Computed values

1. Pd2AgGa6 in C2/m: DFT-r2SCAN N_4d(E_F) of Pd in states/(eV·Pd atom) 0.23, N_4d(E_F) of Ag in states/(eV·Ag atom) 0.087, N_4s(E_F) of Ga in states/(eV·Ga atom) 0.052, N_4p(E_F) of Ga in states/(eV·Ga atom) 0.29
2. GdKO12P4 in P21: DFT-r2SCAN elastic tensor component C11 99.5 GPa, elastic tensor component C12 19.0 GPa, elastic tensor component C13 37.2 GPa, elastic tensor component C22 97.0 GPa, elastic tensor component C23 32.9 GPa, elastic tensor component C33 110 GPa